Hf3Ga in contact with a-Al2O3; r2SCAN with HSE06 band edges (remark: a learned potential made the glass; doubtful); p-type barrier height 4.64 eV
SrTiO3(100)/AuBr(001) junction; r2SCAN+rVV10 with HSE06 band edges; Ev(SrTiO3) - Ev(AuBr) 0.693 eV; Ec(SrTiO3) - Ec(AuBr) 1.52 eV
Mo(110)/NiGe(101) stack; r2SCAN+rVV10; work of separation (WoS) 4.16 J m-2; d_min (film–substrate) 2.40 Å; interfacial contact potential 0.0716 eV
trigonal La2O3(0001)/Ge(111) stack; r2SCAN+rVV10; work of separation (WoS) 0.347 J m-2; d_min (film–substrate) 1.90 Å; interface dipole (ID) -2.73 eV
In(101)/Hf3AlN(010) stack, fit 4; r2SCAN+rVV10; work of separation (WoS) 3.06 J m-2; d_min (film–substrate) 3.04 Å; interfacial contact potential -0.303 eV
ZnSe(110) contacted by Ta4AlC3(0001); r2SCAN+rVV10 with HSE06 band edges (remark: this method failed a lab check: a barrier's change between two metals on one substrate); n-type barrier height 0.0216 eV; p-type barrier height 2.32 eV
Ra(110)/Si2N2O(110) stack; r2SCAN+rVV10 (remark: this method failed a lab check: work of separation); work of separation (WoS) 2.20 J m-2
Pt(100)/TiO2(112) (I4_1/amd) stack; r2SCAN+rVV10; d_min (film–substrate) 1.99 Å; interface dipole (ID) -0.180 eV
P21/m HfS3(001) on I4/mmm Na4OI2(001); r2SCAN+rVV10 with HSE06 band edges; Ev(HfS3) - Ev(Na4OI2) -0.895 eV; Ec(HfS3) - Ec(Na4OI2) -2.68 eV
Hf-terminated SrHfO3(101) with a Ni(001) overlayer; r2SCAN+rVV10 with HSE06 band edges; n-type barrier height 2.29 eV
Pnma SrHfO3(010) on Pm-3m SrTiO3(100); r2SCAN+rVV10 with HSE06 band edges; Ev(SrHfO3) - Ev(SrTiO3) -0.417 eV; Ec(SrHfO3) - Ec(SrTiO3) 1.99 eV
Rh(001) on ZnGa2O4(001) (spinel structure); r2SCAN+rVV10; equilibrium interfacial distance d0 1.82 Å
SmRh(110)/CaCrO4(101) stack; r2SCAN+rVV10 (remark: this method failed a lab check: work of separation); work of separation (WoS) 3.04 J m-2
MoN(10-10)/BaSrTi2O6(110) [perovskite (100)] stack; r2SCAN+rVV10 (remark: this method failed a lab check: work of separation); work of separation (WoS) 2.20 J m-2
AlOCl/BiClTe vdW heterojunction; r2SCAN+rVV10 with HSE06 band edges; Ec(AlOCl) - Ec(BiClTe) 3.02 eV
Fm-3m NaCl(100) on I4/mmm Nd2O2Te(102); r2SCAN+rVV10; work of separation (WoS) 0.687 J m-2; d_min (film–substrate) 2.33 Å; interface dipole (ID) -0.296 eV
ZrNCl on GeI2; r2SCAN+rVV10 with HSE06 band edges; Ec(ZrNCl) - Ec(GeI2) -0.950 eV
NiAl(110) on TaN-ended Ta2N(11−21) (ε-Fe2N structure); r2SCAN+rVV10; interfacial cleavage energy 3.49 J m-2; work of adhesion (capped at twice the metal surface energy) 3.49 J m-2; equilibrium interfacial distance d0 2.14 Å
RbLuSe2(10-11)/CuGaSe2(110) stack, fit 2; r2SCAN+rVV10; work of separation (WoS) 0.342 J m-2; d_min (film–substrate) 2.42 Å; interface dipole (ID) -1.41 eV
AlAs(110) contacted by Mo2N(100); r2SCAN+rVV10 with HSE06 band edges (remark: this method failed a lab check: a barrier's change between two metals on one substrate); n-type barrier height 0.950 eV; p-type barrier height 1.03 eV
Fm-3m Xe(100) on Pnma CaH2(100); r2SCAN+rVV10; work of separation (WoS) 0.114 J m-2; d_min (film–substrate) 3.47 Å; interface dipole (ID) -0.199 eV
Ca2Nb2O7(110)/MgTe2O5(001) stack; r2SCAN+rVV10; work of separation (WoS) 0.589 J m-2; d_min (film–substrate) 2.00 Å; interface dipole (ID) 0.257 eV
SnSe(100) (Pnma)/NbBO4(110) stack, fit 2; r2SCAN+rVV10; work of separation (WoS) 0.262 J m-2; d_min (film–substrate) 2.82 Å; interface dipole (ID) -0.780 eV
orthorhombic BaTiO3(100)/Mg3NF3(100) stack; r2SCAN+rVV10; work of separation (WoS) 3.09 J m-2; d_min (film–substrate) 2.02 Å; interface dipole (ID) 1.29 eV
K3As(10-10)/WSe2(0001) junction, fit 2; r2SCAN+rVV10 with HSE06 band edges; Ev(K3As) - Ev(WSe2) 0.862 eV; Ec(K3As) - Ec(WSe2) 0.175 eV
Fm-3m SrO(100) on Pm-3m KZnF3(100); r2SCAN+rVV10 with HSE06 band edges; Ev(SrO) - Ev(KZnF3) 1.53 eV; Ec(SrO) - Ec(KZnF3) -0.0732 eV
CaHfO3/Ca0.5Pb0.5HfO3 heterojunction grown on KNbO3(001); a dielectric-dependent hybrid with spin–orbit coupling (remark: this method failed a lab check: barrier for electrons); Ec(Ca0.5Pb0.5HfO3) - Ec(CaHfO3) -0.935 eV
a-Hf0.6Mg0.4O1.6 in contact with 4H-SiC; r²SCAN (remark: a learned potential made the glass); volumetric mass density of the gate dielectric 7.27 g/cm³; high-frequency dielectric constant of the insulator 3.67
CaTiO3(010)/BaO(100) stack; r2SCAN+rVV10; work of separation (WoS) 2.76 J m-2; d_min (film–substrate) 1.99 Å; interface dipole (ID) 2.95 eV
LaS(100)/Ba3TiS5(001) stack; r2SCAN+rVV10; d_min (film–substrate) 2.76 Å; interface dipole (ID) -0.762 eV
InAsP (31.25% P)/In0.6875Ga0.3125P0.6875Sb0.3125 heterojunction grown on InAs(001); HSE06 with spin–orbit coupling; Ec(In0.6875Ga0.3125P0.6875Sb0.3125) - Ec(InAs0.6875P0.3125) 0.334 eV; Ev(InAs0.6875P0.3125) - Ev(In0.6875Ga0.3125P0.6875Sb0.3125) -0.268 eV; computed band gap of InAs0.6875P0.3125 0.511 eV; computed band gap of In0.6875Ga0.3125P0.6875Sb0.3125 0.577 eV
P42/mnm FeGa3(111) on P63/mmc WSe2(0001); r2SCAN+rVV10; work of separation (WoS) 0.591 J m-2; d_min (film–substrate) 2.62 Å; interface dipole (ID) 0.184 eV